Simulation summary

With SevenNet-l3i5 (machine-learned potential), we obtain for Ti₂PtNiGe₂ (R3m) (uniaxially strained by -2% along [0001]) an average volume per atom of 16.3 A^3/atom.

Calculations on Ru₂CuAl₉ (P3̄m1) with LDA yield an average volume per atom of 14.0 A^3/atom.

Calculations on MgHfN2 (R-3m) (-1.5% uniaxial strain along [0001]) with rVV10 yield an average volume per atom of 11.4 A^3/atom.

With optB88-vdW, we obtain for Na6H4IBr (C2/m) an average volume per atom of 20.1 A^3/atom.